When rubidium iron titanium fluoride (RbFe5Ti5F36) (space group P2/m, #10) (transition: Néel) is calculated with HSE06 fit to orders, the Curie-Weiss temperature by the fit to orders in HSE06 is -220 K.
We ran r2SCAN+rVV10 on PtSnO4(CO2) (space group Pmn21) (no spin) and found that its energy of formation is -1.26 eV/atom.
When Ti2RhCu2Ge2Si2 (space group Cmce, #64) is calculated with DFT-r2SCAN, the density is 6.80 g/cm³, the energy above competing phases is 233 meV/atom, the cohesive energy is 4.72 eV/atom and the states at Fermi level is 0.50 per eV per atom.
When Ra2Sn intermetallic (space group Pnma, #62) is calculated with DFT-r2SCAN, the energy of formation is -0.63 eV/atom.
We ran r2SCAN+U on calcium bismuth iron oxide (CaBiFeO4) (space group Pca21, #29) and found that its calculated least direct gap is 2.86 eV.
We ran DFT-r2SCAN on the (100) face of β-NaFeO2-type LiGaS2 and found that its surface energy is 0.56 J/m2.
We ran r2SCAN+rVV10 on B6As (space group Cmce) and found that its bulk modulus is 178 GPa. Measurements on B6As (rhombohedral (icosahedral)) find a bulk modulus of 150 GPa (298 K, Vinet equation-of-state fit, up to 47 GPa, synchrotron X-ray diffraction).
When MoCoPt2 intermetallic (space group I4/mmm, #139) is calculated with DFT-r2SCAN, the density is 15.86 g/cm³, the energy above competing phases is 104 meV/atom, the cohesive energy is 5.62 eV/atom and the states at Fermi level is 0.71 per eV per atom.
When Ba3Mn4Zn4As4Te5 (space group I-4m2) is calculated with r2SCAN+rVV10, the volume is 27.4 Å³/atom.
We ran DFT-r2SCAN on ZrCo2Ag intermetallic (space group P3, #143) (remark: the magnetic order is undecided) and found that its largest atomic moment is 1.67 μB, its magnetisation is 0.33 T, its size of the spin polarisation at Fermi level is 21 % and its lead of parallel spins over the best other order is -1 meV per magnetic atom.
We ran DFT-r2SCAN on Rb2SrTc2O5F2 (space group I4/mmm, #139) and found that its bulk modulus is 87 GPa.
When calcium palladium rhodium fluoride (Ca4Pd3RhF16) (space group P-1, #2) is calculated with DFT-HSE06, the calculated band gap is 2.60 eV.